Simulation summary

According to r²SCAN+rVV10, Tl<sub>5</sub>PS<sub>4</sub>Cl<sub>2</sub> (Amm2) has a nearest neighbours (P–S) of 2.05 Å, a nearest neighbours (Tl–Cl) of 3.05 Å and a nearest neighbours (Tl–S) of 3.05 Å.

At the DFT (r2SCAN) level, the Sc-Rh-Pd compound Sc<sub>4</sub>Rh<sub>2</sub>Pd<sub>3</sub> (P-3m1) shows a nearest neighbours (Sc–Rh) of 2.74 Å and a nearest neighbours (Sc–Pd) of 2.75 Å.

At the DFT (r2SCAN) level, La<sub>2</sub>B<sub>4</sub>O<sub>9</sub> (P-1) shows a nearest neighbours (B–O) of 1.37 Å and a nearest neighbours (La–O) of 2.39 Å.

At the r²SCAN+rVV10 level, CaC2O4·H2O (P21/c) shows a nearest neighbours (H–O) of 0.97 Å, a nearest neighbours (C–O) of 1.25 Å and a nearest neighbours (Ca–O) of 2.39 Å.

At the DFT (r2SCAN) level, the Ca-Pd-Sn compound Ca<sub>6</sub>Pd<sub>2</sub>Sn (Immm) shows a nearest neighbours (Pd–Pd) of 2.76 Å, a nearest neighbours (Ca–Pd) of 2.90 Å and a nearest neighbours (Ca–Sn) of 3.27 Å.

According to DFT (r2SCAN), Fr2KCrH6 (Fm-3m) has a nearest neighbours (Cr–H) of 1.77 Å, a nearest neighbours (K–H) of 2.76 Å and a nearest neighbours (Fr–H) of 3.24 Å.

At the DFT (r2SCAN) level, the Hf-Zr-Ir compound Hf<sub>3</sub>ZrIr<sub>12</sub> (P4/mmm) shows a nearest neighbours (Ir–Ir) of 2.78 Å, a nearest neighbours (Hf–Ir) of 2.79 Å and a nearest neighbours (Zr–Ir) of 2.79 Å.

According to r²SCAN+rVV10, sodium thallium cerium selenide (Na<sub>2</sub>TlCeSe<sub>4</sub>) (P2/m) has a nearest neighbours (Tl–Se) of 2.89 Å, a nearest neighbours (Ce–Se) of 2.91 Å and a nearest neighbours (Na–Se) of 2.98 Å.

At the DFT (r2SCAN) level, the Nb-Ni-Ru compound Nb<sub>2</sub>Ni<sub>2</sub>Ru (P4/mbm) shows a nearest neighbours (Ni–Ni) of 2.33 Å, a nearest neighbours (Nb–Ni) of 2.43 Å and a nearest neighbours (Ni–Ru) of 2.66 Å.

At the DFT (r2SCAN) level, yttrium aluminum germanide (Y<sub>12</sub>Al<sub>7</sub>Ge) (I4/mcm) shows a nearest neighbours (Al–Al) of 2.76 Å, a nearest neighbours (Y–Al) of 2.99 Å and a nearest neighbours (Y–Ge) of 3.02 Å.

At the r²SCAN+U level, bismuth iron hafnium oxide (Bi<sub>2</sub>FeHfO<sub>6</sub>) (P2<sub>1</sub>/c) shows a nearest neighbours (Fe–O) of 2.08 Å, a nearest neighbours (Hf–O) of 2.09 Å and a nearest neighbours (Bi–O) of 2.23 Å.

According to DFT (r2SCAN), scandium bismuth arsenide (Sc<sub>2</sub>BiAs) (R-3m) has a nearest neighbours (Sc–As) of 2.76 Å and a nearest neighbours (Sc–Bi) of 2.98 Å.

According to DFT (r2SCAN), Ta<sub>3</sub>BC<sub>2</sub> (I4/mmm) has a nearest neighbours (Ta–C) of 2.23 Å and a nearest neighbours (Ta–B) of 2.25 Å.

According to r²SCAN+rVV10, cesium yttrium tin telluride (CsYSnTe<sub>3</sub>) (P2<sub>1</sub>/m) has a nearest neighbours (Sn–Te) of 2.84 Å, a nearest neighbours (Y–Te) of 3.04 Å and a nearest neighbours (Cs–Te) of 3.78 Å.

According to r²SCAN+U, La2ZnMnO6 (R-3) has a nearest neighbours (Mn–O) of 1.90 Å, a nearest neighbours (Zn–O) of 2.06 Å and a nearest neighbours (La–O) of 2.42 Å.

According to r²SCAN+rVV10, Cs2TlAsCl6 (P21/c) has a nearest neighbours (As–Cl) of 2.49 Å, a nearest neighbours (Tl–Cl) of 2.97 Å and a nearest neighbours (Cs–Cl) of 3.63 Å.